TcLi2N3 (Cmc21) by r2SCAN with independent particles and HSE06's gap -> IPA optical dielectric constant 6.74, difference in optical absorption threshold between polarizations 0.21 eV, maximum theoretical power conversion efficiency (PCE) of a solar absorber layer 500 nm thick 7.7 %, optical absorption coefficient α at 589 nm 0.00 per μm
In2LaBa (Pmma) by r²SCAN -> crystallographic density Dx 6.19 g cm⁻³, crystal binding energy relative to isolated atoms 3.29 eV per atom, total density of states (TDOS) at EF 0.447 per eV per atom
KI3Cl2 (P2/c) by r2SCAN+rVV10 -> crystallographic density Dx 3.86 g cm⁻³, crystal binding energy relative to isolated atoms 2.16 eV per atom
BiSBr (P4/nmm) by r2SCAN+rVV10 -> electron effective mass m* 0.20 m0